* complex of NV⁻ and two Si impurities (one side, one back) in diamond at an applied strain of (−1, −1, +0.5)%: VASP (PBE) zero-field splitting D 3183 MHz, rhombic splitting E 623 MHz, contact coupling a of ¹³C at C1 164 MHz
* neutral VV center in 3C-SiC with a back Sn atom under (−2, −2, −0.5)% strain: our DFT code (PBE, 216 sites) zero-field splitting D 1177 MHz, dipolar coupling b of ¹³C at C1 17.9 MHz